r2SCAN+rVV10 predicts that PbZnS2 (Pmn2_1) (pressure: 4 GPa) has a lowest optical phonon at the zone centre (negative if imaginary) of 30.82 cm⁻¹.